First-principles data

## AlNi₇ (Fm-3m, no. 225)
r²SCAN, with independent particles results
film extinction coefficient at 193 nm: 2.00
film RI at 193 nm: 1.33

## NaScO2 (R-3m)
r²SCAN with the gap of HSE06, with independent particles results
film extinction coefficient at 193 nm: 0.53
film RI at 193 nm: 2.52

## antiperovskite InMn₃N (Pm-3m, no. 221)
r²SCAN, with independent particles results
film extinction coefficient at 193 nm: 1.98
film RI at 193 nm: 1.49
thickness for OD 3 at 193 nm: 55 nm

## Ga₃Co₂Tm (Cmcm, no. 63)
r²SCAN, with independent particles results
film extinction coefficient at 193 nm: 2.37
film RI at 193 nm: 1.64
thickness for OD 3 at 193 nm: 45 nm

## ordered Hf₀.₈₇₅Ti₀.₁₂₅O₂ (P1, no. 1)
r²SCAN with the gap of HSE06, with independent particles results
film extinction coefficient at 193 nm: 0.30
film RI at 193 nm: 2.67

## Ir₃ZrMg₂ (Cmmm, no. 65)
r²SCAN, with independent particles results
film extinction coefficient at 193 nm: 2.17
film RI at 193 nm: 1.40
thickness for OD 3 at 193 nm: 50 nm

## Sb₄As₃ (R-3m, no. 166)
r²SCAN+rVV10, with independent particles results
film extinction coefficient at 193 nm: 2.23
film RI at 193 nm: 0.75

## AlGaMgS₄ (I-4, no. 82)
r²SCAN with the gap of HSE06, with independent particles results
film extinction coefficient at 193 nm: 1.16
film RI at 193 nm: 2.92

## NiBa₃O₅ (I4/mcm, no. 140)
r²SCAN, with independent particles results
film extinction coefficient at 193 nm: 0.45
film RI at 193 nm: 2.19
thickness for OD 3 at 193 nm: 230 nm

## InZnBa (C2/m, no. 12)
r²SCAN, with independent particles results
film extinction coefficient at 193 nm: 1.55
film RI at 193 nm: 0.66

## rhombohedral Bi (R-3m)
r²SCAN+rVV10, with independent particles results
film extinction coefficient at 193 nm: 1.37
film RI at 193 nm: 0.97

## MgBaSi (P4/nmm, no. 129)
r²SCAN, with independent particles results
film extinction coefficient at 193 nm: 1.82
film RI at 193 nm: 0.72